Task: estimate the r²SCAN result for an O atom (bonded to 1 In, 2 Ga and 1 Zn; 3.80 Å from the defect) at an O vacancy (charge +2; the missing O was bonded to 1 Ga and 2 Zn; nearest metals Zn at 1.9 Å, Zn at 2.0 Å, Ga at 2.2 Å, Zn at 3.3 Å and Ga at 3.5 Å) in reduced-density amorphous InGaZnO₄ (ρ = 5.24 g cm⁻³) (remark: such values missed their lab check; a learned potential made the glass).
Answer: electric quadrupole coupling constant C_Q of the O-17 nucleus 3.78 MHz and quadrupole asymmetry parameter η 0.59